First-principles data

r2SCAN meta-GGA predicts that neutral Va_Cu in AlCd2CuS3Se [Cm] (Cu-rich conditions) has a defect formation energy of 0.7 eV. r2SCAN meta-GGA predicts that Ir2ZnZr [Fm-3m] has a net moment of 0.0 μB per atom. r2SCAN meta-GGA predicts that perovskite dysprosium cobaltite has an elongation of the equilibrium shape of 1.009, a flatness of the equilibrium shape of 1.02, a share of the equilibrium shape on its main form of face of 58 %, a mean surface energy of the equilibrium shape of 1.83 J/m², a formation energy of a 5 nm particle of -2.494 eV per atom and a sphericity of the equilibrium shape of 0.93. the study of a defect in HSE06 (with r²SCAN+rVV10's lattice and size correction) predicts that S_C in fluoranil [P21/c] has a defect's donor level by HSE06, below the conduction-band bottom of 2.26 eV and a defect's deepest level by HSE06, from the nearer band edge of 0.56 eV. r2SCAN meta-GGA predicts that a (111)-oriented surface of Sn3U [Pm-3m] (remark: on (111), O next to U, H to Sn and U) has a barrier to splitting adsorbed H2O in r2SCAN of 0.84 eV, a barrier to splitting gaseous H2O in r2SCAN of 0.05 eV and a transition-state energy for splitting H2O in r2SCAN of 0.048 eV. r2SCAN meta-GGA predicts that CrPdTe4 [P2/m] has a volume of 26 Å³ per atom. B3LYP predicts that Lu7Bi8AlO32 [C2] has a net moment of 0.0 μB per atom. HSE06 hybrid DFT predicts that Te3Tl2Zr [C2/m] has a calculated band gap of 0.5 eV.